DFT results

formula, symmetry, functional, μ_Ni [Bohr magnetons], μ_Rh [Bohr magnetons]
NiRh2Pt9, P4/mmm, r²SCAN, 1.12, 1.04